First-principles data

[r2SCAN ΔSCF] alpha-Al₂O₃ in #167, C replacing Al adjacent to Ca replacing Al (CAl–CaAl), charge -2, atom: Ca with 6 O at 2.07 to 2.36 Å and 1 C at 2.79 Å, part of the defect (remark: such values missed their lab check, which had only other elements): Ca 2p core-level binding energy shift relative to substitutional Ca on the Al site in charge state -1 = 0.23 eV, initial-state component of the Ca 2p XPS chemical shift, referenced to calcium substituting for aluminum in the -1 charge state = 0.29 eV, Ca 2p XPS shift due to final-state effects (referenced to calcium substituting for aluminum in the -1 charge state) = -0.06 eV
[HSE06 ΔSCF on r2SCAN geometries] hexagonal GaN, As replacing N adjacent to Ca replacing Ga (AsN–CaGa), charge +3, atom: Ca with 6 N at 2.21 to 2.49 Å, 4 Ga at 2.47 to 2.82 Å and 1 As at 2.62 Å, part of the defect (remark: such values missed their lab check, which had only other elements): Ca 2p core-level binding energy shift relative to substitutional Ca on the Ga site in charge state -1 = 1.83 eV